Calculated properties

We ran PBEsol+SOC + Boltzmann transport on O-covered fcc Ir(100), 4.2 O atoms nm⁻², random deposition followed by annealing (2-sample average, 118 Å² lateral cell) (remark: the same calculation in r2SCAN missed its lab check) and found that its diffuseness 1 - p of electron scattering (share of drift momentum lost, 0 if specular) is 0.699 and its added resistivity times thickness per surface of a thick film is 5.37 μΩ cm nm.

When hexagonal close-packed Ru(0001) with one Ti adsorbate per cell (101 Å² surface supercell) is calculated with PBEsol + Boltzmann transport (remark: the same calculation in r2SCAN missed its lab check), the diffuseness 1 - p of electron scattering (share of drift momentum lost, 0 if specular) is 0.437, the added resistivity times thickness per surface of a thick film is 3.14 μΩ cm nm, the diffuse-scattering cross-section per defect is 40.8 Å² and the rise in resistivity times thickness over the clean surface's, scaled to one defect per nm² is 2.93 μΩ cm nm.

We ran r2SCAN + Boltzmann transport on RuSi(110) (CsCl structure) roughened with 0.5 ML of native adatoms randomly placed on lattice sites (2-sample average, 96 Å² lateral cell) (remark: this method missed its lab check on pure metals; a wider cell would probably scatter more) and found that its diffuseness 1 - p of electron scattering (share of drift momentum lost, 0 if specular) is 0.569, its added resistivity times thickness per surface of a thick film (averaged over current directions) is 18.67 μΩ cm nm, its added resistivity times thickness per surface of a thick film (current along [001]) is 16.68 μΩ cm nm and its added resistivity times thickness per surface of a thick film (current along [1-10]) is 20.72 μΩ cm nm.

When fcc Cu(100) substrate with a thin melt-and-quench SiO2 coating (38 atoms/nm² layer, averaged over 2 samples, 102 Å² surface cell) is calculated with r2SCAN + Boltzmann transport (remark: this method missed its lab check; a learned potential made the layer), the diffuseness 1 - p of electron scattering (share of drift momentum lost, 0 if specular) is 0.503 and the added resistivity times thickness per surface of a thick film is 5.74 μΩ cm nm.

We ran PBEsol + Boltzmann transport on D513 Ni2Al3(11-20) with a flat, clean surface (135 Å² surface supercell) (remark: the same calculation in r2SCAN missed its lab check on pure metals) and found that its diffuseness 1 - p of electron scattering (share of drift momentum lost, 0 if specular) is 0.110, its added resistivity times thickness per surface of a thick film (averaged over current directions) is 3.06 μΩ cm nm, its added resistivity times thickness per surface of a thick film (current along [0001]) is 3.16 μΩ cm nm, its added resistivity times thickness per surface of a thick film (current along [1-100]) is 2.95 μΩ cm nm, its diffuseness 1 - p of electron scattering (share of drift momentum lost, 0 if specular) (before relaxation) is 0.122 and its added resistivity times thickness per surface of a thick film (if it were fully diffuse) is 27.80 μΩ cm nm.

When Mo(110) (bcc) + 3.6 at./nm² Cl (random deposition + anneal) (2-sample average, 112 Å² lateral cell) is calculated with PBEsol + Boltzmann transport (remark: the same calculation in r2SCAN missed its lab check), the diffuseness 1 - p of electron scattering (share of drift momentum lost, 0 if specular) is 0.531, the added resistivity times thickness per surface of a thick film (averaged over current directions) is 5.44 μΩ cm nm, the added resistivity times thickness per surface of a thick film (current along [001]) is 5.73 μΩ cm nm and the added resistivity times thickness per surface of a thick film (current along [1-10]) is 5.16 μΩ cm nm.

When L12 Al3Lu(111) with a flat, clean surface (120 Å² surface supercell) is calculated with r2SCAN + Boltzmann transport (remark: this method missed its lab check on pure metals), the diffuseness 1 - p of electron scattering (share of drift momentum lost, 0 if specular) is 0.641, the added resistivity times thickness per surface of a thick film is 14.07 μΩ cm nm, the diffuseness 1 - p of electron scattering (share of drift momentum lost, 0 if specular) (before relaxation) is 0.663 and the added resistivity times thickness per surface of a thick film (if it were fully diffuse) is 21.96 μΩ cm nm.

We ran PBEsol + Boltzmann transport on silicon-terminated (10-11) surface of C40 NbSi2, flat and clean (terminated with the top layer 0.50 Å above the next (Nb/Si) layer, (1×1) surface cell) (remark: the same calculation in r2SCAN missed its lab check on pure metals) and found that its diffuseness 1 - p of electron scattering (share of drift momentum lost, 0 if specular) is 0.540, its added resistivity times thickness per surface of a thick film (averaged over current directions) is 21.59 μΩ cm nm, its added resistivity times thickness per surface of a thick film (current along [1-210]) is 17.52 μΩ cm nm, its added resistivity times thickness per surface of a thick film (current along [10-1-2]) is 25.68 μΩ cm nm, its diffuseness 1 - p of electron scattering (share of drift momentum lost, 0 if specular) (before relaxation) is 0.533 and its added resistivity times thickness per surface of a thick film (if it were fully diffuse) is 39.99 μΩ cm nm.

We ran PBEsol + Boltzmann transport on fcc Cu(110) with one adsorbed Cl atom per cell (108 Å² surface cell) (remark: the same calculation in r2SCAN missed its lab check) and found that its diffuseness 1 - p of electron scattering (share of drift momentum lost, 0 if specular) is 0.192, its added resistivity times thickness per surface of a thick film (averaged over current directions) is 2.52 μΩ cm nm, its added resistivity times thickness per surface of a thick film (current along [1-10]) is 1.72 μΩ cm nm, its added resistivity times thickness per surface of a thick film (current along [001]) is 3.32 μΩ cm nm, its diffuse-scattering cross-section per defect is 8.7 Å² and its rise in resistivity times thickness over the clean surface's, scaled to one defect per nm² is 1.14 μΩ cm nm.

When Si-terminated C54 TiSi2(010) under a thin melt-quenched TiN layer (layer of 44 atoms per nm², mean of 2 samples, cut with its top layer 0.72 Å above the next (Ti) layer, 163 Å² surface cell, with a the shortest axis and c the longest) is calculated with r2SCAN + Boltzmann transport (remark: this method missed its lab check on pure metals; a learned potential made the layer; the bare face reconstructs in this cell; so thin a layer can crystallize, which makes the result depend on the cell), the diffuseness 1 - p of electron scattering (share of drift momentum lost, 0 if specular) is 0.801, the added resistivity times thickness per surface of a thick film (averaged over current directions) is 15.50 μΩ cm nm, the added resistivity times thickness per surface of a thick film (current along [100]) is 14.68 μΩ cm nm and the added resistivity times thickness per surface of a thick film (current along [001]) is 16.35 μΩ cm nm.

We ran r2SCAN + Boltzmann transport on ideal flat Si-terminated RhSi(001) surface in the MnP-type phase, free of adsorbates ((Si) subsurface layer 0.73 Å below the top layer as cut, p(1×1) cell) (remark: this method missed its lab check on pure metals) and found that its diffuseness 1 - p of electron scattering (share of drift momentum lost, 0 if specular) is 0.294, its added resistivity times thickness per surface of a thick film (averaged over current directions) is 41.33 μΩ cm nm, its added resistivity times thickness per surface of a thick film (current along [010]) is 3.24 μΩ cm nm, its added resistivity times thickness per surface of a thick film (current along [100]) is 79.41 μΩ cm nm, its diffuseness 1 - p of electron scattering (share of drift momentum lost, 0 if specular) (before relaxation) is 0.329 and its added resistivity times thickness per surface of a thick film (if it were fully diffuse) is 140.52 μΩ cm nm.

When Si-terminated fluorite CoSi2(111) with one adsorbed Si atom per cell ((Co) subsurface layer 0.77 Å below the top layer as cut, in-plane cell area 147 Å²) is calculated with LAK + Boltzmann transport (remark: the same calculation in r2SCAN missed its lab check on pure metals), the diffuseness 1 - p of electron scattering (share of drift momentum lost, 0 if specular) is 0.456, the added resistivity times thickness per surface of a thick film is 8.69 μΩ cm nm, the diffuse-scattering cross-section per defect is 23.3 Å² and the rise in resistivity times thickness over the clean surface's, scaled to one defect per nm² is 4.43 μΩ cm nm.